| compound | symmetry | system | method | remark | result |
|---|---|---|---|---|---|
| wolfram | Pm-3n | Re_{W}, the lowest of the inequivalent sites | r2SCAN | - | Bader charge on Re -0.97 e; Re site moment, m(Re) 0 μB; trace of the relaxation volume tensor -1.5 Å3; d_min(Re-W) 2.81 Å |
| bare anatase TiO2(101) | - | surface Ti atom (bonded to 5 O, and to F of the adsorbate; 0.8 Å below the adsorbate-free surface's top heavy atom) beside reacted SiF4 (split into F3Si (on O and Ti) and F (on Ti)), coverage 0.86 per nm² | r2SCAN ΔSCF on r2SCAN+rVV10 geometries | its lab check passed, but had no case like this; its calibration, in a metal, may not carry over; other products may be lower; less sure for a transition metal in a compound | binding energy E_b of the titanium 2p3/2 level with respect to the vacuum level of the surface without adsorbates (calibrated to one measured line) 463.32 eV |
| amorphous indium-zinc oxide (1:2 In:Zn) | - | O atom (bonded to 2 In and 2 Zn; 3.63 Å from the defect) at an O vacancy (charge +2; the missing O was bonded to 2 In and 2 Zn; nearest metals Zn at 1.7 Å, In at 2.2 Å, In at 2.3 Å, Zn at 2.9 Å and Zn at 3.2 Å) | HSE06 on r2SCAN geometries | such values missed their lab check; a learned potential made the glass; the sign means little, as η is near 1 | oxygen-17 quadrupolar coupling C_Q 1.89 MHz |
| amorphous Ga-Zn oxide (Ga:Zn = 2:1) | - | Ga atom (bonded to 4 O; 3.02 Å from the defect) at an O vacancy (charge +2; the missing O was bonded to 3 Ga; nearest metals Ga at 2.1 Å, Ga at 2.1 Å, Ga at 2.6 Å, Ga at 2.8 Å and Zn at 2.9 Å) | LAK on r2SCAN geometries | such values missed their lab check; a learned potential made the glass | NQCC C_Q for Ga-71 5.6 MHz |
| perovskite CaTiO3:Zn (1 Zn_Ca per 8 f.u.) | - | stress-free, space group Pm, pseudocubic axes a ≤ b ≤ c, single domain at 0 K and fixed strain | PBEsol | the same calculation in r2SCAN+rVV10 missed its lab check; the perovskite cell's tilts and polarity may come from its cation order; the cell is polar, so this may be a frozen ferroelectric's response; r2SCAN+rVV10 overestimates undoped CaTiO3's permittivity | relative permittivity ε_r in the a direction from the D–E chord between ±1 MV/cm 128; ΔP_a at E = 1 MV/cm (stiffer polarity) 8.14 μC/cm²; volumetric energy density on charging to 1 MV cm⁻¹ in the dielectrically stiffer sense along a 3.65 J/cm³; P(1 MV/cm) − P(0) along a in the softer sense 14.29 μC/cm²; a-axis stored energy density U at 1 MV/cm for the softer polarity 7.25 J/cm³ |
| CH2 adsorbed on Rh(211) precovered with 7.5 CH3 per nm² | - | 1.07 nm² cell | rev-vdW-DF2 | an adsorbed state may be short-lived | net adsorbate charge (Bader partitioning of the electron density) -0.18 e; ΔΦ (after minus before adsorption) -0.02 eV; highest harmonic wavenumber of the adsorbate 3038 cm^-1 |
| amorphous indium-zinc oxide (5:1 In:Zn) | - | In atom (bonded to 5 O; 3.64 Å from the defect) at an O vacancy (charge +2; the missing O was bonded to 4 In; nearest metals In at 2.4 Å, In at 2.4 Å, In at 2.6 Å, In at 2.7 Å and In at 3.6 Å) | r2SCAN | not checked against measurements; a learned potential made the glass; without the cell's charged background, about 0.2 eV higher per unit of positive charge; with the core hole its sign may differ | ΔE_B(In 1s, initial state) with respect to the pristine-film In average 0.48 eV; defect-induced initial-state shift in the In 1s binding energy of the same atom -0.05 eV |
| α-germanium | - | V_{Ge}-Li_{i}, net spin 1 μB at charge -2 and 0 μB at charge -3 | HISS | this method missed its lab check | trap level E_t − E_v (−3/−2) 0.69 eV; trap depth E_c − E_t (−3/−2) 0.37 eV |
| 4H-carborundum | - | Cl_{C}-Ti_{Si}, 4H polytype, charge +2, spin 1/2, on the quasi-cubic site of C and the quasi-cubic site of Si, about Cs symmetry, nucleus: Cl with 3 Si at 2.28 to 2.31 Å and 1 Ti at 2.42 Å, part of the defect, 2.42 Å from the atom with the most spin | r2SCAN on HSE06 geometries | rough, as it's sensitive to the k-mesh; the isotropic part lacks core polarization; in a test radical the isotropic part was over 25% off the all-electron value | ³⁵Cl isotropic HFCC -5.55 MHz; ³⁵Cl dipolar hyperfine constant T (A∥ = a_iso + 2T) -0.20 MHz |
| monoclinic zirconium(IV) oxide | P2_1/c | Nb_{Zr}-V_{O}, charge -2, spin 1/2, on the O site with 4 Zr at a mean 2.21 Å, about C1 symmetry, nucleus: Zr with 6 O at 2.11 to 2.24 Å, 3.12 Å from the atom with the most spin | HSE06 | - | Voronoi spin population of the atom -0.020 electrons; s-orbital spin population in the atom's PAW sphere -0.001 electrons; d-orbital spin population in the atom's PAW sphere -0.016 electrons |
| corundum (aluminum(III) oxide) | - | Be_{Al}, charge +2, spin 3/2, about C3 symmetry, nucleus: Be with 3 O at 1.58 Å, part of the defect, 2.84 Å from the atom with the most spin | DD-PBE0 on HSE06 geometries | - | ⁹Be Fermi contact parameter 0.25 MHz; ⁹Be anisotropic hyperfine parameter b (A∥ = a + 2b) -0.20 MHz; ⁹Be quadrupole coupling constant 2.19 MHz; Voronoi spin population of the atom -0.005 electrons |
| bare RuAl(110) | - | surface Ru atom (bonded to 6 Al and 4 Ru, and to 2 C of the adsorbate; 0.2 Å above the adsorbate-free surface's top heavy atom) beside intact adsorbed CoCp2, coverage 1.00 per nm² | r2SCAN ΔSCF on r2SCAN+rVV10 geometries | its lab check passed, but had no case like this; partly dissociated, with a bond stretched by over 18%; may be in another magnetic state; its calibration, in a metal, may not carry over; at best metastable, as a reacted form is lower | binding energy of the Ru 3d5/2 photoemission line (zero at the Fermi level, calibrated using one measured line) 279.01 eV |
| a single W adatom on Mo(110) with Sb in a quarter of its top layer | - | - | RPBE | the same calculation in r2SCAN+rVV10 missed its lab check on metal adatoms; the adatom is metastable, as it's lower once it enters or rearranges the surface; the adatom is partly embedded, or the surface buckles under it; the added element's arrangement is assumed | energy change on adsorbing an isolated atom on the surface (negative if bound) -4.993 eV |
| amorphous indium-zinc oxide (1:1 In:Zn) | - | O atom (neighbours In at 2.04 Å (which has 5 O), In at 2.12 Å (5 O), In at 2.27 Å (6 O); 3.03 Å from the defect) at an O vacancy (charge +2; the missing O was bonded to 4 In; nearest metals In at 2.6 Å, In at 2.7 Å, In at 2.7 Å, In at 2.8 Å and Zn at 3.4 Å) | r2SCAN | not checked against measurements; a learned potential made the glass; includes a lasting rearrangement of the glass; without the cell's charged background, about 0.2 eV higher per unit of positive charge; with the core hole its sign may differ | ΔE_B(O 1s, initial state) with respect to the pristine-film O average 0.35 eV; defect-induced initial-state shift in the O 1s binding energy of the same atom 0.41 eV |
| uncovered (110) face of tantalum | - | C atom (bonded to 3 H and N; one of 2 alike) of intact adsorbed SiMe3(NMe2), coverage 0.81 per nm² | r2SCAN ΔSCF on r2SCAN+rVV10 geometries | not checked against measurements | core-level C 1s binding-energy shift (relative to C bonded to 3 H and N in gaseous SiMe3(NMe2), after adding the adsorbate-free surface's work function) -0.42 eV; initial-state C 1s CLS (ref.: C bonded to 3 H and N in gas-phase DMATMS, work function Φ of the adsorbate-free surface added) 2.00 eV; screening part of the carbon 1s core-level shift measured from C with 3 H and one N as bonded neighbours in SiMe3(NMe2) vapour (aligned to the vacuum level by adding the adsorbate-free work function) -2.42 eV |
| a parallel bilayer of CdI2-type ZnCl2 on PtS2 in AbC AbC stacking | - | sites lettered from the bottom, anions in capitals, strained to a common lattice | rev-vdW-DF2 | not checked against measurements | spacing of the atomic planes bounding the van der Waals gap 3.007 Å; change in electrostatic potential from the bottom vacuum to the top vacuum 211.1 mV; frequency of the shearing vibration between rigid layers 18.2 cm^-1; rigid-layer compressional mode frequency 31.7 cm^-1 |
| the aqueous cleavage of the Ge-Ge bond of GeH2-Ge on an edge of a ten-atom cage cut from germanium and capped with H, as on a (100) face (a cluster model of germanium) by water | - | 3 further explicit waters, in pure water, direct path with no adduct | PBE0-D3(BJ)/SMD//B3LYP-D4 | this method missed its lab check; in ωB97M-V/SMD it lies below a neighboring minimum, so is no barrier from that side | TS2 free energy referenced to the free reactants (H-transfer step, T = 25 °C) 140.3 kJ/mol |
| wurtzite gallium mononitride | P6_3mc | Be_{Ga}-V_{Ga}, net spin 3 μB at charge -1 and 2 μB at charge -2, in a metastable form at charge -2 | HISS | the spin is unsure | configuration-coordinate difference ΔQ between the q = -1 and q = -2 equilibrium geometries 1.81 amu^½ Å; maximum atomic displacement between charge states -1 and -2 0.12 Å |
| a-SiO2 with 4.1 OH/nm² | - | reaction O-H* + O-Fe(C5H5)* → (O)2Fe* + CpH (later ligand exchange; following O-H* + FeCp2 → O-Fe(C5H5)* + CpH; the grafted Fe is bonded to one O and one OH of the surface), 1.45 nm² cell | HSE06-D3(BJ)//r2SCAN+rVV10 | not checked against measurements; its electronic state is in doubt; may be largely strain; one patch of a glass that a learned potential made | reaction energy to the separated products 0.96 eV |
| trinickel silicide | Pm-3m | Ru_{Si} | r2SCAN | - | Bader charge on Ru 0.02 e; Ru site moment, m(Ru) 1.45 μB; trace of the relaxation volume tensor 5.2 Å3; d_min(Ru-Ni) 2.49 Å |
| HfO2 | Pca21 | C on O's site, on the O site with 4 Hf neighbours at a mean 2.18 Å, net spin 1 μB at charge +5 and 0 μB at charge +4 | HSE06 | it has rearranged away from the named sites; one charge is never the lowest (negative U); an unsure charge correction; a lower structure may be missing | configuration-coordinate difference ΔQ between the q = +5 and q = +4 equilibrium geometries 2.54 amu^½ Å; maximum atomic displacement between charge states +5 and +4 0.21 Å |
| Si(110) with adsorbed H covering the rest of the surface | - | gain peak (mostly the Si-H stretch of SiH bonded to three Si; the lower in wavenumber of 2 such) in the infrared difference spectrum (after less before, reacting groups only, field normal to the surface, 20 cm-1 line width) of the step H2O(g) → OH* + H* (at two bonded surface atoms (bare Si and bare Si)), 1.3 nm² cell | r2SCAN+rVV10 | the product may have lower forms | harmonic frequency ω 2095 cm^-1 |
| a Ga dangling bond (backed by three As) with Ge in place of the Ga near the interface of Al2O3 on In0.5Ga0.5As(110) | - | 0.8 Å into the In0.5Ga0.5As from interface 2, the lower (110) face of In0.5Ga0.5As against Al2O3 | HISS | one site in one model; shallow levels aren't counted | stable charge state q at E_F = E_V (In0.5Ga0.5As) 2 e; stable charge q at the In0.5Ga0.5As conduction-band edge Fermi level position 0.00 e |
| LaCl3(10-10) | - | ligand transfer Cl* + Zn(C2H5)2 → C2H5* + ZnCl(C2H5), which hands C2H5 to a top La atom (originally bonded to 8 Cl), 1.96 nm² cell | RPBE//r2SCAN+rVV10 | not checked against measurements | E_ads before reaction (negative = bound) 0.40 eV; net reaction energy including product desorption, relative to the separated reactants 1.17 eV; energy of the adsorbed products relative to the separated reactants, before desorption 1.36 eV; desorption energy of the product molecule -0.19 eV |
| Ga-As bond oxidation in an aqueous medium with Cl2 as the oxidizing agent (GaAs represented by a Ga(OH)2(H2O)-AsH2 cluster) | - | 3 further explicit waters, etchant at 1 mol/L, multistep oxidation | ωB97M-V/SMD//B3LYP-D4 | this method missed its lab check; rough, as its top isn't a saddle; the metal has fewer neighbors than in many solids, so may react far more easily than its film; the metal may hold too few waters; ωB97M-V's barriers on metals are below measured ones | gas-phase electronic component of the free-energy barrier at 25 °C -141.6 kJ/mol; ΔΔG‡_solv (continuum model, 25 °C) 77.3 kJ/mol; ZPE correction to the activation free energy at 25 °C 12.9 kJ/mol; thermal enthalpy contribution to the Gibbs free energy of activation at 25 °C -4.9 kJ/mol; entropy term (-TΔS) of the free energy barrier at 25 °C 65.5 kJ/mol |
| PbZr0.5Ti0.5O3(001) thin-film capacitor (polar tetragonal P4mm phase) with Ir-terminated IrAl(001) electrodes at zero bias (short circuit) | - | 17 cation planes thick, ending in PbO, ordered alloy, CsCl-type IrAl strained to fit the film, abrupt single-domain model, planes counted from the interface that the polarization points away from | r2SCAN+rVV10 | not checked against measurements; the electrode is strained by up to 5.7% | average Bader charge of the cations in cation plane 7 1.40 e; average Bader charge of the cations in cation plane 8 2.45 e; average Bader charge of the cations in cation plane 9 1.40 e; average Bader charge of the cations in cation plane 10 2.45 e; average Bader charge of the cations in cation plane 11 1.40 e; average Bader charge of the cations in cation plane 12 2.45 e |
| SiO2-covered Si3N4 | - | O atom (bonded to 2 Si at 1.61 to 1.62 Å with an angle of 130°; 4.6 Å from the defect's centre; 1.6 Å into the amorphous SiO2 from the interface) at an O vacancy (charge 0; 0.2 Å into the amorphous SiO2 from the interface) in a stack | HSE06 ΔSCF | atoms' shifts narrowly missed their lab check; one small model of the interface | O 1s core-level shift relative to the same atom in the defect-free structure -0.07 eV |
| amorphous indium-zinc oxide (1:3 In:Zn) | - | In atom (with a share of the trapped electrons; neighbours O at 2.09, 2.17 and 2.23 Å; nearest metal Zn at 2.62 Å; 2.74 Å from the defect) at interstitial H (charge -1; as a hydroxyl; nearest metals Zn at 2.3 Å, Zn at 2.5 Å, Zn at 2.7 Å, In at 2.7 Å and In at 2.7 Å) | HSE06 on r2SCAN geometries | such values missed their lab check, which had only other elements; a learned potential made the glass; it may ionize in a larger cell; metals trap two of the electrons, and in HSE06 such forms are almost never as stable as charge +1 | ¹¹⁵In NMR quadrupolar coupling parameter C_Q -285 MHz; quadrupolar asymmetry parameter η_Q 0.71 |
| the gas-phase abstraction Rh(EtCp)(cod) + CH3 → Rh(cyclo[C(CHCH3)CHCHCHCH])(cod) + CH4 | - | cod: 1,5-cyclooctadiene | PW6B95-D3(BJ)//ωB97X-D3(BJ) | the same calculation in ωB97M-V missed its lab check on activation energies | 298 K activation enthalpy for the doublet channel measured from the separated-reactant asymptote 27.7 kJ/mol |
| the aqueous cleavage of the Ge-Si bond of GeH(SiH3)2-SiH3 (a cluster model of SiGe) by acid hydrolysis with H3O⁺ | - | 3 further explicit waters, etchant at 1 mol/L, an alternative to the lowest path found, dissociative path | ωB97M-V/C-PCM//B3LYP-D4 | this method missed its lab check; rough, as a constrained structure stands in for a saddle; ωB97M-V's barriers for Ge and SiGe are far above those from measured etch rates | effective activation Gibbs energy at 25 °C (maximum rise above the lowest preceding minimum, reactants included) 208.7 kJ/mol |
| the reaction cyclo[C(CH3)(SiH2)CHCHCHCH]* → (MeCp)* + SiH2* on Si-terminated ZrSi2(021) (axes c < a < b) | - | - | rev-vdW-DF2 | this method missed its lab check | E_a from the adsorbed reactant 0.74 eV |
| thermal atomic layer deposition of Cu on Cu(111) using Cu(hfac)2 followed by CH3CH2OH | - | doses: 10 Pa for 2 s then 100 Pa for 10 s, with 5 s purges, hfac: hexafluoroacetylacetonate | a mean-field microkinetic model on r2SCAN+rVV10//rev-vdW-DF2 (worse than guessing on published processes) | this model missed its lab check; the precursor already loosens a ligand as it lands; the model has no sink for the precursor's carbon, so any that stays limits growth; self-limited growth, with solid C favoured | net Cu GPC at 100 °C 0.40 atoms/nm² |